{"formula": "InGaScAsS3", "sg": "Cm", "xc": "HSE", "remark": "doubtful: it includes the strain energy of another functional's geometry", "energy of mixing from Ga2ScAsS3 and In2ScAsS3 in the Cm structure [meV/atom]": 16.96}